{"compound": "MgAg4Sn", "space_group": "F-43m", "method": "DFT-PBEsol", "bulk modulus [GPa]": 89}